DFT results

Calculations on bis(cyclopentadienyl)dimethylhafnium adsorbed on a full inhibitor layer of acetic acid (bound by AcOH → C2H3O2* + ½ H2; 7.4 per nm²), less one molecule per cell, on bare (110) face of tungsten (supercell area of 1.48 nm²) with r2SCAN+rVV10 yield a smallest adsorbate–inhibitor H–H separation of 2.30 Å, a Δz of the precursor's Hf from the undisturbed layer's top heavy atom, positive above it of 4.3 Å and a Bader charge of the adsorbate of 0.00 e.
Calculations on tetrakis(ethylmethylamido)hafnium adsorbed on a full inhibitor layer of ethanol (bound by EtOH → C2H5O* + ½ H2; 5.7 per nm²), less one molecule per cell, on bare (0001) face of ruthenium (supercell area of 1.57 nm²) with r2SCAN+rVV10 yield a smallest adsorbate–inhibitor H–H separation of 2.21 Å, a Δz of the precursor's Hf from the undisturbed layer's top heavy atom, positive above it of 3.6 Å and a Bader charge of the adsorbate of 0.01 e.